DFT results

Q: What does optB88-vdW give for CoNiZn₂ (#123)?
A: The minimum optical phonon frequency ω_min at the Γ point (imaginary modes negative) is 81.55 cm⁻¹.

Task: estimate the PBEsol result for NiPt5Fe2 (I4/mmm) (-2.4% biaxial strain in the (001) plane).
Answer: minimum optical phonon frequency ω_min at the Γ point (imaginary modes negative) 63.78 cm⁻¹

Task: estimate the HSE06 result for Mg₅ZnS₂Te₄ (#156) (biaxial ε∥ = +2.4%, (0001) plane).
Answer: minimum optical phonon frequency ω_min at the Γ point (imaginary modes negative) 26.15 cm⁻¹

Q: What does HSE06 give for RuPd₃ (#221)?
A: The minimum optical phonon frequency ω_min at the Γ point (imaginary modes negative) is 156.0 cm⁻¹.